DFT results

GGA-PBEsol gives Al5AgCu4 (space group P4/mmm, tetragonal) (-2.4% uniaxial strain along [110]) a cell volume per atom of 13.6 Å³ per atom. HSE predicts that YPd2Al (space group P63/mmc) (-1% biaxial strain in the (0001) plane) has an electronic DOS in a window of about ±0.2 eV centered on the Fermi energy of 0.444 states/eV per atom, a total energy per atom referenced to zero strain of 2.110 meV atom⁻¹ and a mean biaxial stress (tension positive) of -1.898 GPa. GGA-PBEsol predicts that Ir4CoEr (space group Cmmm, orthorhombic) (at 10 GPa) has a cell parameter a of 5.211 angstrom, a lattice constant b of 8.472 angstrom, a unit-cell parameter c of 4.178 angstrom, a mass per unit volume of 17.92 g/cm^3, a mean NN distance of 2.535 angstrom and a ⟨dNN⟩ (Er site, 18-fold coordination) of 3.159 angstrom. r²SCAN+rVV10 gives CoTeBr (space group P21/m, monoclinic) a cell volume per atom of 23.1 Å³ per atom.